Simulation summary

We ran GGA-PBEsol on a 5-atom Mg cluster on α-cristobalite SiO2(101) with 2.4 OSiMe3 and 2.4 OH per nm² (lowest form found, unreacted with the surface) (remark: the same calculation in r2SCAN+rVV10 missed its lab check; an atom lies within the surface; may include a change of the surface itself; includes the cost of raising sunken adatoms to the surface; includes a change of depth between the clusters; rests on an intact structure that is metastable against reacting with the surface) and found that its adatom detachment energy (one atom, final state an isolated adatom) is 0.50 eV.